Compound & Case & Theory & Remark & Result \\
\hline
amorphous organosilicate dielectric (SiCOH) averaging 0.67 methyl groups per silicon atom (simulated as Si27C18O45H54) & reaction Si-CH3 + H2 → Si-H + CH4 of one molecule with one Si-CH3 bond, at one 1.84 Å Si–C linkage selected for a low-energy saddle point, target Si bonded to 3 O and 1 C, leaving C to 3 H and 1 Si, with Si–C–X angles of 110°, 111° and 112° & r2SCAN+rVV10 & the glass is a bond-switching model & calculated zone-center band gap of the bare supercell before adding the molecule 6.12 eV; calculated zone-center band gap of the supercell with the intact molecule next to the reaction site 6.16 eV; calculated electronic gap of the cell at k = 0 in the transition state (TS) 4.74 eV; calculated band gap E_g of the simulation cell (Γ point, product) 6.17 eV \\
amorphous SiBCN with 8 at.% H (Si28B24N54C8H10 model) & reaction Si-C + HBr → Si-Br + H-C of one molecule with one Si-C bond, single typical site: bond length 1.96 Å, Si under attack with 3 N and 1 C neighbors, departing C with 1 B and 3 Si neighbors and angles to the bond of 80°, 108° and 134° & PBE0-D3(BJ) on r2SCAN+rVV10 geometries & the glass is a bond-switching model; this glass's gap and easiest reactions may be those of defects & calculated zone-center band gap of the bare supercell before adding the molecule 4.09 eV \\